compound  symmetry  system  functional  remark  result
Fe2GeS4  #121  -  PET-OMat-S (machine-learned potential)  without LO-TO splitting  highest optical phonon frequency at Γ 334 cm^-1
In2Al2Sb3As  #160  -  PBEsol  -  calculated band gap E_g 0.00 eV
intermetallic CoPt4Ni  #123  +2.25% uniaxial strain parallel to [100]  MACE-MPA-0 (machine-learned potential)  -  lowest zone-centre optic mode frequency (negative when imaginary) 64.21 cm^-1
In2Al2N3P  #156  -  HSE06  -  electronic DOS in a window of about ±0.2 eV centered on the Fermi energy 0.082 states/eV per atom
potassium copper selenide (KCuSe)  #194  -  r2SCAN  -  heat of formation -0.81 eV per atom
Mo3GaC2  P63/mmc  -  r2SCAN  -  electronic DOS in a window of about ±0.4 eV centered on the Fermi energy 0.651 states/eV per atom
monoclinic Cu2SiS3  -  +1.5% equibiaxial strain in (001)  r2SCAN  without LO-TO splitting  highest optical phonon frequency at Γ 540 cm^-1
intermetallic Sc6NiPd2Zn3  #65  -  HSE06  -  heat of formation -0.63 eV per atom
Ta5Co  P2/m  -  r2SCAN  -  lattice parameter along the a axis 4.512 Å; unit-cell parameter b 4.494 Å; cell parameter along the c axis 5.468 Å; ρ 15.84 g/cm3; mean nearest-neighbour distance 2.754 Å; mean interatomic distance between cobalt and its 8 nearest neighbouring atoms 2.758 Å
La2CoNi5Cu4  Cmmm  -  HSE06  doubtful: the average over energy may be far from the value at the Fermi level itself, and can even change the other way  electronic DOS in a window of about ±0.4 eV centered on the Fermi energy 0.272 states/eV per atom
BaLu2Ag3  P4/mmm  -  mBEEF  -  electronic DOS in a window of about ±0.2 eV centered on the Fermi energy 0.566 states/eV per atom
cesium potassium lithium selenide (CsKLi2Se2)  #99  -  PBEsol  -  lowest zone-centre optic mode frequency (negative when imaginary) 66.38 cm^-1; mean high-frequency relative permittivity 4.314; long-wavelength refractive index n_∞ averaged over polarisation directions 2.077; signed birefringence (n_ε − n_ω) -0.052